r2SCAN-D4//ωB97X-D3(BJ) predicts that the gas-phase dissociative electron attachment e⁻ + Ni(CO)2(NCMe) → Ni(CO)(NCMe)⁻ (rearranged) + CO (NCMe: acetonitrile) (remark: not checked against measurements; the double hybrid and the other functionals disagree) has a 0 K thermochemical threshold energy of 0.86 eV.
CCSD(T)//ωB97X-D3(BJ) gives the process TaF<sub>4</sub>(NH<sub>2</sub>)(g) + e⁻ → TaF<sub>3</sub>(NH<sub>2</sub>)(g) + F⁺(g) + 2e⁻ (remark: not checked against measurements) a 0 K thermochemical threshold energy of 23.61 eV.
ωB97M-V//ωB97X-D3(BJ) predicts that the gas-phase dissociative ionization e⁻ + AlH(NMe2)2 → AlH(NMe2) + NMe2⁺ (rearranged) + 2 e⁻ (remark: not checked against measurements) has a 0 K thermochemical threshold energy of 9.75 eV.
r2SCAN-D4//ωB97X-D3(BJ) gives the gas-phase dissociative electron attachment e⁻ + Mg(SiMe3)Cl → MgCl + SiMe3⁻ (remark: not checked against measurements) a 0 K thermochemical threshold energy of 1.50 eV.
CCSD(T)//ωB97X-D3(BJ) gives the gas-phase dissociative electron attachment e⁻ + GaMe2(iBu) → GaMe2⁻ + iBu (remark: not checked against measurements) a 0 K thermochemical threshold energy of 2.13 eV.
PBE0-D3(BJ)//ωB97X-D3(BJ) predicts that the gas-phase dissociative ionization e⁻ + NbCl5(OMe2) → NbCl4(OMe2) + Cl⁺ + 2 e⁻ (remark: not checked against measurements) has a 0 K thermochemical threshold energy of 15.81 eV.
r2SCAN-D4//ωB97X-D3(BJ) predicts that the gas-phase ion-pair formation e⁻ + Pt(C2Me2)(CO)2 → Pt(CO)2⁻ + MeC≡CMe⁺ + e⁻ (C2Me2: 2-butyne) (remark: not checked against measurements) has a 0 K thermochemical threshold energy of 9.25 eV.
B2GP-PLYP-D3(BJ)//ωB97X-D3(BJ) gives the gas-phase dissociative electron attachment e⁻ + AlMe2(hmds) → AlMe2⁻ + hmds (hmds: bis(trimethylsilyl)amido) (remark: not checked against measurements) a 0 K thermochemical threshold energy of 4.15 eV.
ωB97M-V//ωB97X-D3(BJ) predicts that the gas-phase dissociative ionization e⁻ + LaEt2(NH2) → LaEt2⁺ + NH2 + 2 e⁻ (remark: not checked against measurements) has a 0 K thermochemical threshold energy of 8.73 eV.
ωB97M-V//ωB97X-D3(BJ) gives the gas-phase dissociative electron attachment e⁻ + InCl2(iPr-amd) → InCl2 + iPr-amd⁻ (iPr-amd: N,N'-diisopropylacetamidinato) (remark: not checked against measurements) a 0 K thermochemical threshold energy of 1.80 eV.
CCSD(T)//ωB97X-D3(BJ) predicts that the gas-phase dissociative ionization e⁻ + GeCl2(SMe2) → GeCl(SMe2)⁺ + Cl + 2 e⁻ (remark: not checked against measurements) has a 0 K thermochemical threshold energy of 10.30 eV.
B2GP-PLYP-D3(BJ)//ωB97X-D3(BJ) predicts that the gas-phase ion-pair formation e⁻ + AlMe2(hmds) → AlMe2⁺ + hmds⁻ + e⁻ (hmds: bis(trimethylsilyl)amido) (remark: not checked against measurements) has a 0 K thermochemical threshold energy of 8.43 eV.